## Zn(C₂H₅)F* → ZnF* + C₂H₅* on Ir(111)
r2SCAN+rVV10//rev-vdW-DF2 results
remark: this method puts whole depositions too far uphill
reaction energy (each species adsorbed separately): -0.77 eV